| crystal | symmetry | system | functional | remark | result |
|---|---|---|---|---|---|
| Nd2SbO2 | I4/mmm | (110) plane strained biaxially by -2% | DFT (PBE) | doubtful: the reference from which the result counts may be unsound | total energy per atom referenced to zero strain -45.64 meV atom⁻¹ |
| AlGa5P6 | P3m1 | applied [0001]–[1-100] shear of +2.25% | PET-OMAD-S (machine-learned potential) | - | total energy per atom referenced to zero strain 1.211 meV atom⁻¹; shear stress σs 0.860 GPa |
| Ni3Pd2Co | C2 | under uniaxial strain of -2% in the [001] direction | EAM (force field) | - | total energy per atom referenced to zero strain 2.040 meV atom⁻¹; σ_uniaxial (tensile > 0) -2.601 GPa |
| BiNa3O4 | Cmmm | (001) plane strained biaxially by -2.4% | PET-OMat-S (machine-learned potential) | - | total energy per atom referenced to zero strain 6.333 meV atom⁻¹; half-trace of the in-plane stress tensor (compression negative) -3.373 GPa |
| PtCu2 | P-3m1 | +0.5% biaxial strain in the (0001) plane | EAM (force field) | - | total energy per atom referenced to zero strain 0.530 meV atom⁻¹; half-trace of the in-plane stress tensor (compression negative) 1.359 GPa |
| In7NP3As3 | Imm2 | under biaxial strain of +1.5% in the (001) plane, other dimensions fixed | GFN1-xTB (tight binding) | - | total energy per atom referenced to zero strain 4.588 meV atom⁻¹; half-trace of the in-plane stress tensor (compression negative) 1.864 GPa |
| FeLi2Te2 | P-4m2 | (001) plane strained biaxially by -1% | SevenNet-l3i5 (machine-learned potential) | not the ground state | total energy per atom referenced to zero strain 0.569 meV atom⁻¹; half-trace of the in-plane stress tensor (compression negative) -0.353 GPa |
| Li2ClF | P4/mmm | under uniaxial strain of +3% in the [100] direction | DFT (PBE) | - | total energy per atom referenced to zero strain 2.154 meV atom⁻¹; σ_uniaxial (tensile > 0) 1.974 GPa |
| ordered Cd0.2Hg0.8Te | I-4m2 | (100) plane strained biaxially by -1.5% | Stillinger-Weber (force field) | - | total energy per atom referenced to zero strain 3.180 meV atom⁻¹; half-trace of the in-plane stress tensor (compression negative) -1.009 GPa |
| WTa | Cmme | under biaxial strain of +1% in the (100) plane, other dimensions fixed | PET-OMAD-S (machine-learned potential) | - | total energy per atom referenced to zero strain 5.032 meV atom⁻¹; half-trace of the in-plane stress tensor (compression negative) 4.760 GPa |
| ordered Mg0.5Zn0.5Te | P3m1 | (0001) plane strained biaxially by +1.2% | CHGNet 0.3.0 (machine-learned potential) | - | total energy per atom referenced to zero strain 1.453 meV atom⁻¹; half-trace of the in-plane stress tensor (compression negative) 0.600 GPa |
| ordered Ga0.2Al0.8P | R3m | (0001) plane strained biaxially by +3% | PET-OMat-S (machine-learned potential) | - | total energy per atom referenced to zero strain 20.32 meV atom⁻¹; half-trace of the in-plane stress tensor (compression negative) 4.974 GPa |
| Sc3GaAlN5 | I4mm | +1.5% biaxial strain in the (001) plane | MACE-MPA-0+D3(BJ) (machine-learned potential) | - | total energy per atom referenced to zero strain 5.300 meV atom⁻¹; half-trace of the in-plane stress tensor (compression negative) 5.249 GPa |
| Bi3Te2Se | P3m1 | under biaxial strain of -2.4% in the (0001) plane, other dimensions fixed | GFN1-xTB (tight binding) | - | total energy per atom referenced to zero strain 15.37 meV atom⁻¹; half-trace of the in-plane stress tensor (compression negative) -3.776 GPa |
| Ti8C5 | R-3m | (0001) plane strained biaxially by +1% | GFN1-xTB (tight binding) | - | total energy per atom referenced to zero strain 2.693 meV atom⁻¹; half-trace of the in-plane stress tensor (compression negative) 3.407 GPa |
| Al4Cu2Ni3Pt | P3m1 | (10-10) plane strained biaxially by +0.5% | PET-OMat-S (machine-learned potential) | - | total energy per atom referenced to zero strain 0.427 meV atom⁻¹; half-trace of the in-plane stress tensor (compression negative) 0.987 GPa |